Q: What does r²SCAN give for an O atom (bonded to 3 In and 1 Zn; 3.85 Å from the defect) at an O vacancy holding one H (charge +1; as H on metal; the missing O was bonded to 3 In and 1 Zn; nearest metals Zn at 2.1 Å, In at 2.1 Å, In at 2.6 Å, In at 3.1 Å and In at 3.2 Å) in amorphous In-Zn oxide (In:Zn = 1:2) (remark: such values missed their lab check; a learned potential made the glass)?
A: The quadrupole coupling C_Q of ¹⁷O is 4.80 MHz and the field-gradient asymmetry η is 0.20.

Task: estimate the r²SCAN result for an In atom (with a share of the trapped electrons; neighbours O at 2.09, 2.19, 2.24, 2.42 and 2.45 Å; nearest metal Zn at 2.76 Å; 4.7 Å from the defect) at interstitial H (charge -1; as a hydroxyl; nearest metals Zn at 2.4 Å, Ga at 2.5 Å, Ga at 2.7 Å, Zn at 2.9 Å and Zn at 2.9 Å) in amorphous InGaZnO4 (remark: not checked against measurements; a learned potential made the glass; it may ionize in a larger cell; metals trap two of the electrons, and in HSE06 such forms are almost never as stable as charge +1; without the cell's charged background, about 0.2 eV higher per unit of positive charge; with the core hole its sign may differ).
Answer: initial-state In 1s binding-energy shift (relative to its element's mean in the defect-free film) -0.15 eV and initial-state In 1s binding-energy shift (relative to the same atom without the defect) -0.18 eV

Task: estimate the PBEsol + Boltzmann transport with a constant mean free path result for NiP3 [Im-3] (r2SCAN structure) (remark: not checked against measurements).
Answer: transverse orbital magnetoresistance Δρ/ρ (averaged over three axes, with field times mean free path at 100 T nm) 3.3 %, transverse orbital magnetoresistance Δρ/ρ (averaged over three axes, with field times mean free path at 1000 T nm) 76 %, longitudinal orbital magnetoresistance Δρ/ρ (averaged over three axes, with field times mean free path at 100 T nm) 1.3 % and longitudinal orbital magnetoresistance Δρ/ρ (averaged over three axes, with field times mean free path at 1000 T nm) 25 %

Task: estimate the ωB97M-V//ωB97X-D3(BJ) result for the gas-phase dissociation (SiMeCl2)2⁻ → CH3SiCl2SiCl2⁻ + CH3 (parent molecule: 1,1,2,2-tetrachloro-1,2-dimethyldisilane) (remark: not checked against measurements).
Answer: dissociation energy at 0 K 1.45 eV

Task: estimate the r²SCAN result for As on the Al site in alpha-aluminum oxide (charge +2).
Answer: on-site force constant of As (softest direction) 37.0 eV/Å², on-site force constant of As (intermediate direction) 40.2 eV/Å² and on-site force constant of As (stiffest direction) 40.2 eV/Å²

Task: estimate the r²SCAN on PBEsol geometries result for randomly distributed Al vacancies in RuAl (ruthenium aluminide) [#221] (6.1 per 100 lattice sites, or 12% of the Al sites) (remark: run without spin, though such a defect may be magnetic).
Answer: rough share of the projected density of states at the Fermi level (on Ru) 100 % and rough share of the projected density of states at the Fermi level (on Al) 0.0 %

Task: estimate the RPBE result for NH3 on clean RuO2(110) (coverage 0.85 per nm², intact) (remark: the same calculation in r2SCAN+rVV10 missed its lab check; the slab's magnetism is unchecked).
Answer: adsorption energy (negative if bound) -1.22 eV

Q: What does r²SCAN give for interstitial Cl in diamond cubic Si [Fd-3m] (in its lowest form at each charge)?
A: The relaxation volume (charge 0) is 18.7 Å³, the slope of the formation energy with tensile biaxial strain in the (001) plane (charge 0, minimum over orientations) is -148 meV/%, the slope of the formation energy with tensile biaxial strain in the (001) plane (charge 0, maximum over orientations) is -141 meV/%, the slope of the formation energy with tensile strain under uniaxial stress along [110] (charge 0, minimum over orientations) is -126 meV/% and the slope of the formation energy with tensile strain under uniaxial stress along [110] (charge 0, maximum over orientations) is -6 meV/%.

Task: estimate the LC-ωPBE-D3(BJ)/SMD//B3LYP-D4 with no outer waters result for the ligand exchange [Ti(OH)4(H2O)2] + C10H16N2O8 → [Ti(C10H12N2O8)(H2O)] + 5 H2O in water (ligand, in any protonation state: ethylenediaminetetraacetate) (remark: not checked against measurements, and ωB97M-V/SMD's mean absolute error on binding constants is 8.1 log units).
Answer: log10 of the equilibrium constant at 25 °C 30.3

Task: estimate the transition-state theory on RPBE//r²SCAN+rVV10 result for the etch step (*N)SiF3 + HF(g) → *NH + SiF4(g) (HF breaking the last Si-N back bond; once the site has reacted with 2 HF) on a-Si3N4 with coverages of 4.3 nm⁻² for F and 4.3 nm⁻² for NH (at the Si that starts bonded to F at 1.57, F at 1.58, F at 1.58 and N at 1.67 Å, whose 1.67 Å bond breaks, 1.16 nm² cell) (remark: r2SCAN+rVV10 missed its lab check on barriers; its edge-sharing tetrahedra may be unusually reactive; one patch of a glass that a learned potential made; one site of one small amorphous model; the surface is metastable, as it has a lower form).
Answer: log10 of the rate of crossing the barrier in s⁻¹ (from the gas at 1 Torr, per free site, 25 °C) -14.4, log10 of the rate of crossing the barrier in s⁻¹ (from the gas at 1 Torr, per free site, 250 °C) -7.3 and log10 of the rate of crossing the barrier in s⁻¹ (from the gas at 1 Torr, per free site, 600 °C) -3.5

Q: What does LDA give for antipolar orthorhombic (Pbca) Hf0.5Zr0.5O2 with Ti on 9.38% of the cation sites (stress-free, one quasi-random Zr15Hf14Ti3O64 cell) (remark: not checked against measurements)?
A: The energy relative to the polar Pca21 phase is -12.5 meV per formula unit.

Q: What does HSE06 give for a regular Si-Si bond near the interface of SiO2 on Si(001) under 1.5% biaxial tension (1.6 Å into the Si from interface 1, at a site bonded to 1 O + 3 Si) (remark: one site in one model; shallow levels aren't counted)?
A: The stable charge across the gap of Si is 0.00 e.

Q: What does ωB97M-V/SMD//B3LYP-D4 give for the aqueous cleavage of the Ge-Si bond of Ge(SiH3)(OH)2-SiH3 (a cluster model of SiGe) by F⁻ with NH4⁺ (3 further explicit waters, etchant at 1 mol/L, its parts already together, associative path) (remark: this method missed its lab check; ωB97M-V's barriers for Ge and SiGe are far above those from measured etch rates)?
A: The Gibbs energy barrier at 25 °C (largest rise from the reactants or any minimum reached first) is 135.8 kJ/mol and the log10 of the Eyring rate per bond in s⁻¹ (25 °C, 1 mol/L of preassociated etchant) is -11.0.

Task: estimate the transition-state theory on PBEsol with r²SCAN+rVV10's prefactor result for W/W(100), single adatom (remark: the same calculation in r2SCAN+rVV10 missed its lab check on barriers; probably depends on the cell's size; the prefactor is assumed, and may be tenfold off).
Answer: rate per path of exchange with a surface atom (25 °C) 2.9e-22 s⁻¹, rate per path of exchange with a surface atom (100 °C) 1.9e-15 s⁻¹, rate per path of exchange with a surface atom (250 °C) 1.2e-07 s⁻¹ and rate per path of exchange with a surface atom (400 °C) 0.0024 s⁻¹

Task: estimate the rev-vdW-DF2 with spin-orbit coupling result for a stack of MoS2, MoS2 and WS2 (bottom to top) in AbA BaB AcA stacking (sites lettered from the bottom, anions in capitals, strained to a common lattice) (remark: not checked against measurements).
Answer: share of the conduction band minimum on layer 2 from the bottom 58 % and share of the conduction band minimum on layer 3 from the bottom 9 %

Task: estimate the ωB97M-V//ωB97X-D3(BJ) result for the gas-phase dissociation HfCpCl3⁻ → HfCl3 + Cp⁻ (remark: not checked against measurements).
Answer: dissociation energy at 0 K 3.48 eV

Task: estimate the HSE06+rVV10 on r²SCAN+rVV10 geometries result for single Nb atom on freestanding pristine monolayer 1H-WSe2 (remark: not checked against measurements; a trap on the path costs more to leave; assumes that the spin changes freely).
Answer: barrier to pass through the sheet from where it lands 0.89 eV

Task: estimate the PBE0-D3(BJ)/SMD//B3LYP-D4 with no outer waters result for the complexation equilibrium [Co(H2O)6]²⁺ + F⁻ ⇌ [CoF(H2O)5]⁺ + H2O in water (remark: the same calculation in ωB97M-V/SMD missed its lab check; the method's mean absolute error on like measurements is 8.8 log units).
Answer: log10 of the binding constant at 25 °C 13.4

Q: What does a collision-limit estimate on CCSD(T)//PBE0-D3(BJ) give for the gas-phase reaction Ge(NHMe)4 → Ge(NHMe)3 + NHMe (remark: not checked against measurements)?
A: The log10 of an upper bound on the high-pressure rate constant in s⁻¹ (200 °C) is -18.1, the log10 of an upper bound on the high-pressure rate constant in s⁻¹ (300 °C) is -11.5 and the log10 of an upper bound on the high-pressure rate constant in s⁻¹ (400 °C) is -6.8.

Q: What does ωB97M-V//r²SCAN+rVV10 give for the reaction Ba* + 2 F* + CH4(g) → Ba vacancy + BaF(CH3)(g) + HF(g) at a top Ba atom (originally bonded to 7 F) on BaF2(111) (1.48 nm² cell) (remark: r2SCAN+rVV10 missed its lab check on which materials etch)?
A: The overall reaction energy per atom removed is 9.06 eV.

Q: What does harmonic transition-state theory on optB88-vdW//rev-vdW-DF2 give for the reaction RhF2* → RhF* + F* on Si-terminated MnP-type RhSi(011) (axes b < a < c) (remark: the same calculation in rev-vdW-DF2 missed its lab check on barriers; a bond is so stretched that an adsorbate may be little more than its pieces; the barrier may be too low, as DFT didn't follow the whole path; no saddle, as the path falls straight to the products; a reactant or product has no intact minimum)?
A: The log10 of the backward rate constant in s⁻¹ (300 °C, per site at unit coverages) is -0.7.

Q: What does RPBE + defect scattering theory give for a substitutional Ru atom in Au (gold) [#225] (remark: it's magnetic in only some functionals)?
A: The residual resistivity in the dilute limit is 8.60 μΩ cm per at.%.

Task: estimate the ωB97M-V//ωB97X-D3(BJ) result for the gas-phase dissociation nBu⁻ → nPr + CH2⁻ (parent molecule: butyl radical) (remark: not checked against measurements; the ion is at best metastable).
Answer: dissociation energy at 0 K 3.52 eV

Q: What does ωB97M-V/SMD//B3LYP-D4 give for the aqueous cleavage of the Si-O bond of SiH(SiH3)2-OH (a cluster model of silicon) by HF (3 further explicit waters, etchant at 1 mol/L, associative path) (remark: this method missed its lab check)?
A: The Gibbs energy barrier at 25 °C (largest rise from the reactants or any minimum reached first) is 59.3 kJ/mol, the log10 of the Eyring rate per bond in s⁻¹ (25 °C, 1 mol/L of etchant) is 2.4 and the log10 of the second-order Eyring rate constant per bond in L mol⁻¹ s⁻¹ (25 °C, dilute limit) is 2.4.